[LAK] monoclinic Si5GeN8 (space group Cc): me* = 0.48 mₑ